Computed values

Task: estimate the PBEsol result for a La atom occupying an In lattice site in InN (uncharged) (remark: the host's gap nearly or wholly closes in this functional).
Answer: La–N stretching force constant for the 3 nearest N neighbors 6.5 eV/Å² and bond-stretching force constant k between La and its 4th closest N atom 5.6 eV/Å²